Calculated properties

compound & case & theory & remark & oxygen-17 quadrupolar coupling C_Q [MHz] & η$_{Q}$ \\
\hline
amorphous-phase InGaZnO$_{4}$ & O atom (bonded to 2 In and 1 Ga; 2.83 Å from the defect) at an O vacancy holding two H (charge 0; as two H on metals; the missing O was bonded to 1 In, 1 Ga and 1 Zn; nearest metals Ga at 1.8 Å, Zn at 2.2 Å, In at 2.3 Å, Zn at 2.8 Å and Ga at 3.6 Å) & DFT (r2SCAN) & such values missed their lab check; a learned potential made the glass; includes a lasting rearrangement of the glass & 4.74 & 0.37 \\